Simulation summary

crystal	space group	case	functional	remark	result
InGaNAs	P3m1	(11-20) facet, d_slab = 3.7 Å	GGA-PBE	-	CBM depth below vacuum 3.82 eV
ordered Sn0.5Ge1.5Pb	I-4m2	-	PET-OMat-S (machine-learned potential)	-	E_form 0.19 eV per atom
ordered Sn0.5Ge0.5S	Cm	(010) facet, d_slab = 7.7 Å	PET-OMat-S (machine-learned potential)	-	surface energy γ 0.13 J m⁻²
CaCdGeP2	P6_3mc	(11-20) facet, d_slab = 5.9 Å	GGA-PBE	doubtful: the gap is so narrow that the bands may be crossed or inverted	calculated lowest direct bandgap 0.086 eV